DFT results

WMoGe2Si2 [Amm2], (010) surface, 9.2 Å film by PBEsol (remark: doubtful) => density of states within about 0.2 eV of the Fermi energy 0.482 states/eV per atom
Nb2WSi3Ge3 [C2] by r²SCAN+SOC => volume 14.9 Å3/atom